Calculated properties

Compound  Space group  Theory  Result
Cs2(UO2)2(SO4)3  P-42_1m  r2SCAN + SOC  valence-band spin-splitting energy 4 meV; valence-band spin-splitting strength α_v 0.06 eV Å; CB spin splitting 3 meV
C16H12N2O  P-1  r2SCAN + SOC  valence-band spin-splitting energy 0.00 meV; valence-band spin-splitting strength α_v 0.00 eV Å; CB spin splitting 0.00 meV; CB spin-splitting coefficient α 0.00 eV Å
C14H10ClNO6  P-1  r2SCAN + SOC  valence-band spin-splitting energy 0.00 meV; valence-band spin-splitting strength α_v 0.00 eV Å; CB spin splitting 0.00 meV; CB spin-splitting coefficient α 0.00 eV Å
CsReO2F4  P-421m  r2SCAN + SOC  valence-band spin-splitting energy 2 meV; CB spin splitting 76 meV
GaBr  C2/m  r2SCAN + SOC  valence-band spin-splitting energy 0.00 meV; valence-band spin-splitting strength α_v 0.00 eV Å; CB spin splitting 0.00 meV; CB spin-splitting coefficient α 0.00 eV Å
Sr2Al2O5  Ima2  r2SCAN + SOC  valence-band spin-splitting energy 0.00 meV; CB spin splitting 0.00 meV
Cs2Cu2Sb2Se5  P-1  r2SCAN + SOC  valence-band spin-splitting energy 0.00 meV; valence-band spin-splitting strength α_v 0.00 eV Å; CB spin splitting 0.00 meV; CB spin-splitting coefficient α 0.00 eV Å
Ra3(AsO4)2  R-3m  r2SCAN + SOC  valence-band spin-splitting energy 0.00 meV; valence-band spin-splitting strength α_v 0.00 eV Å; CB spin splitting 0.00 meV; CB spin-splitting coefficient α 0.00 eV Å
K2NaH2Cl  P4/mmm  r2SCAN + SOC  valence-band spin-splitting energy 0.00 meV; valence-band spin-splitting strength α_v 0.00 eV Å; CB spin splitting 0.00 meV; CB spin-splitting coefficient α 0.00 eV Å
tetracalcium trialuminate (Ca4Al6O13)  I-43m  r2SCAN + SOC  valence-band spin-splitting energy 0.00 meV; CB spin splitting 0.00 meV
BaB2S4  Cc  r2SCAN + SOC  valence-band spin-splitting energy 1 meV; CB spin splitting 4 meV
Cu2ZrTeSeS  C2/m  r2SCAN + SOC  valence-band spin-splitting energy 0.00 meV; valence-band spin-splitting strength α_v 0.00 eV Å; CB spin splitting 0.00 meV; CB spin-splitting coefficient α 0.00 eV Å
BaSc2S4  Pnma  r2SCAN + SOC  valence-band spin-splitting energy 0.00 meV; valence-band spin-splitting strength α_v 0.00 eV Å; CB spin splitting 0.00 meV; CB spin-splitting coefficient α 0.00 eV Å
CsCuZnS2  Cmme  r2SCAN + SOC  valence-band spin-splitting energy 0.00 meV; valence-band spin-splitting strength α_v 0.00 eV Å; CB spin splitting 0.00 meV; CB spin-splitting coefficient α 0.00 eV Å
K2Be2Si3O9  P2_1/c  r2SCAN + SOC  valence-band spin-splitting energy 0.00 meV; valence-band spin-splitting strength α_v 0.00 eV Å; CB spin splitting 0.00 meV; CB spin-splitting coefficient α 0.00 eV Å
C12H9Br2NO2S  P-1  r2SCAN + SOC  valence-band spin-splitting energy 0.00 meV; valence-band spin-splitting strength α_v 0.00 eV Å; CB spin splitting 0.00 meV; CB spin-splitting coefficient α 0.00 eV Å